Simulation summary

Task: estimate the vdW-DF result for a neutral Zr monovacancy (V_Zr) in tetragonal ZrNbZn6 in No. 123 (relative to the pure elements, supercell of 32 atoms) (remark: doubtful: it includes the strain energy of another functional's geometry).
Answer: ΔEf 2.42 eV

Q: What does r²SCAN give for a Ge atom occupying an As lattice site (Ge_As) (site 6 of 6) in triclinic InGa3Al2As6 in No. 1 (sublattice concentration 1/12)?
A: The unit-cell edge length a is 4.053 Å, the lattice constant b is 7.048 Å, the length of lattice vector c is 10.78 Å, the average distance from the impurity site to the 4 nearest atoms is 2.446 Å and the ΔV_atom/V_atom is 0.379 %.

Task: estimate the HSE result for the (110) facet of tetragonal Fe5Co2Pt2Ni in No. 99 (film 7.6 angstroms in thickness).
Answer: calculated energy gap 0.00 eV

Task: estimate the PBEsol+DMFT result for Zn substituting for Mg in MgMnAu2 in P4/mmm (1 in 8).
Answer: highest long-lived on-site d-electron moment in the paramagnetic (PM) phase 3.772 μ_B and largest unscreened (instantaneous) d-shell local moment 3.861 μ_B